crystal	symmetry	method	remark	result
SmRu2SiP	I4mm	DFT-PBE	4f levels left out	theoretical VBM–CBM gap 0.0 eV
CsNaPdH2	Cmcm	DFT-r2SCAN	-	formation enthalpy -0.3 eV per atom